DFT results

compound, space group, system, method, remark, result, lab value
Fe (iron), "Im-3m, No. 229", -, DFT-PBEsol, -, net moment 2.01 μB/atom, saturation moment per atom = 2.22 μB (from saturation magnetisation)
ordered InP0.5As0.5, "P-4m2, No. 115", +1% (110) biaxial strain, DFT-PBE, -, strain normal to the (110) plane -1.099 %, -
LiNbNiO4, "P4_322, No. 95", -, PBE+U, -, largest spin moment on one atom 1.790 μB, -
C2SiTi, "R3m, No. 160", -, DFT-PBEsol, -, lowest optical phonon at the zone centre (negative if imaginary) 164.8 cm⁻¹; mean electronic relative permittivity 13.29; long-wavelength refractive index (mean over directions) 3.645, -
Cu2O6P2Sr, "I4/mcm, No. 140", -, LAK, -, computed band gap 0.00 eV, -
Ba2LuCr3O8, P4/mmm, -, PBE+U, -, largest spin moment on one atom 2.850 μB, -
Ge2NbS8Zr, "Immm, No. 71", -, MACE-MPA-0 (machine-learned potential), without LO-TO splitting, top optical phonon 341 cm-1, -
Ge3Si5, Cmm2, "+1.6% uniaxial strain along [010], other dimensions held", MACE-MPA-0 (machine-learned potential), -, "energy relative to the unstrained cell 2.437 meV/atom; uniaxial stress, positive in tension 2.239 GPa", -
rock salt indium nitride, -, -0.75% uniaxial strain parallel to [001], DFT (r2SCAN), -, "energy relative to the unstrained cell 0.537 meV/atom; uniaxial stress, positive in tension -1.618 GPa", -
ordered Ge0.5Si2.5N4, "Pm, No. 6", +3% axial strain along [010] at fixed cross-section, DFT-PBE, without LO-TO splitting, top optical phonon 983 cm-1, -
BGaAl2Sb4, Cm, -, PET-MAD-S 1.6 (machine-learned potential), -, energy of formation -0.01 eV/atom, -
CoPdSi, "F-43m, No. 216", -, SCAN, -, density of states within about 0.2 eV of the Fermi level 0.533 states/eV per atom; mean Fermi velocity 5.306 10⁵ m/s, -
BiCaFMg, "P4/nmm, No. 129", -, DFT (r2SCAN), doubtful, mean electron mass 0.24 m_e, -
Ca2Fe6P5, I4/mmm, -, DFT-PBE, -, net moment 0.13 μB/atom, -
Co2Ni3CuAl6, Cm, -4.5% uniaxial strain along [001], RPBE, -, computed band gap 0.00 eV, -
CuIn2Sn, "C2/m, No. 12", under 2 GPa, DFT-PBEsol, -, longest distance from Cu to its first shell of neighbours 2.687 Å; change in volume -3.044 %, -
GeN2Zr, "P-6m2, No. 187", -, DFT-PBEsol, doubtful, density of states within about 0.2 eV of the Fermi level 0.286 states/eV per atom, -
ordered Ta0.5Nb0.5P, "P-6m2, No. 187", "+2.25% (0001) biaxial strain, out-of-plane dimension fixed", DFT-PBEsol, -, "mean Fermi velocity 3.635 10⁵ m/s; energy relative to the unstrained cell 18.93 meV/atom; mean in-plane stress, positive in tension 8.521 GPa", -
ordered Hf0.25Zr0.5Ti0.25N, "Imma, No. 74", "Imma ordered phase, 62% dissimilar pairs", DFT-PBE, -, density of states within about 0.4 eV of the Fermi level 0.386 states/eV per atom; energy relative to the Cmmm order -6.506 meV/atom, -
ordered Ga0.5Al0.5N, "P3m1, No. 156", "+2.4% (0001) biaxial strain, out-of-plane dimension fixed", GLLB-SC, -, mean electron mass 0.24 m_e, -
ScB3N4, Imm2, at 3 GPa, rev-vdW-DF2, doubtful, computed band gap 1.14 eV, -
SrPbSn2O6, I-42m, -, SevenNet-0 (machine-learned potential), -, energy of formation -1.84 eV/atom, -
C2GePb, "P-4m2, No. 115", +1% uniaxial strain parallel to [110], DFT (r2SCAN), -, "energy relative to the unstrained cell 0.789 meV/atom; uniaxial stress, positive in tension 1.746 GPa", -
Ag3AsCa3PSb, "P-6, No. 174", +1% (0001) biaxial strain, DFT-PBEsol, -, strain normal to the (0001) plane -0.781 %, -
cubic barium titanate, "Pm-3m, No. 221", -, DFT-PBE, -, lowest optical phonon at the zone centre (negative if imaginary) -247.5 cm⁻¹; mean electronic relative permittivity 6.782; long-wavelength refractive index (mean over directions) 2.604; birefringence (extraordinary less ordinary index) 0.000, "refractive index = 2.42 (cubic, paraelectric phase at the Curie point); BaTiO3 (P4mm): electronic permittivity = 5.4; BaTiO3 (tetragonal, P4mm): size of the birefringence = 0.055 (single crystal, 298 K, negative, n_c - n_a = -0.055)"
1T-PtSe2, P-3m1, -2% uniaxial strain along [0001], DFT (r2SCAN), -, density of states within about 0.2 eV of the Fermi level 0.195 states/eV per atom; mean Fermi velocity 4.889 10⁵ m/s, -
ordered HfSn0.5Si0.5O4, "I-4m2, No. 119", +4.5% (100) biaxial strain, MACE-MPA-0+D3(BJ) (machine-learned potential), -, volume 12.8 Å³/atom, -
WMoS4, -, "sheet, -1.5% uniaxial strain in its plane, at right angles to a shortest lattice vector", DFT (LDA), -, ionization energy 6.10 eV, -
Pt2SSe3, -, "sheet, +2.4% biaxial strain in its plane", DFT (r2SCAN), doubtful, ionization energy 6.22 eV, -
Si6TaVZr, "P2, No. 3", -, DFT-PBE, -, volume 14.8 Å³/atom, -
ordered Hf0.5Zr0.5O2, "P-4m2, No. 115", +3% (100) biaxial strain, hybrid DFT (HSE06), -, computed smallest direct gap 5.920 eV, -
Ag2AuSn, "Ama2, No. 40", -, DFT-PBEsol, -, volume 18.3 Å³/atom, -